Formula	Symmetry	System	Functional	Remark	Formation energy from the elements [eV per atom]	expt.
La4SeS4	C2/m	-	WC	doubtful: it includes the strain energy of another functional's geometry	-2.17	-
C6H14N4O4Te2	P-1	-	HSE06+D3(BJ)	doubtful: it includes the strain energy of another functional's geometry	-0.35	-
barium silver sodium selenide BaAgNaSe2	Cmme	-	HSE06	-	-1.17	-
cesium thorium chloride Cs2ThCl6	Fm-3m	-	HSE06	-	-2.31	Cs2ThCl6 (P-3m1): formation enthalpy = -508.7 kcal/mol (298 K, solution calorimetry)
intermetallic MnFe3Co3	Fmm2	-	r²SCAN	-	-0.07	-
vanadium ruthenium palladium silicide VRuPdSi3	Pmm2	-	r²SCAN	-	-0.31	-
zirconium tantalum titanium silicide ZrTaTi2Si4	Pmmm	-	PET-OMat-S (machine-learned potential)	-	-0.45	-
Li3VO4	C2/m	-	HSE06	doubtful: it includes the strain energy of another functional's geometry	-2.28	-
lithium gallium hydride Li3GaH6	C2/m	-	MS1	doubtful: it includes the strain energy of another functional's geometry	-0.20	-
barium strontium tantalum oxide BaSrTa2O6	P4/mmm	-	MACE-MPA-0 (machine-learned potential)	-	-3.00	-
yttrium gallium selenide Y3GaSe2	C2/m	-	PBEsol	doubtful: it relaxed to a cell whose proportions differ from the given one's by over 8%	-1.47	-
SrCaNI	P-6m2	ordered P3m1 structure with 0% unlike-atom pairs	PBEsol+D3	doubtful: it includes the strain energy of another functional's geometry	-1.61	-
intermetallic HfTa2Rh3Zn6	Cmm2	-	PET-OMat-S (machine-learned potential)	-	-0.29	-
intermetallic TiCu7	Fm-3m	-	r²SCAN	-	0.09	-
zirconium cobalt nickel germanide ZrCo5NiGe6	Cmm2	-	PBEsol	-	-0.42	-
B4N2PSb	Cm	-	HSE06	doubtful: it includes the strain energy of another functional's geometry	0.04	-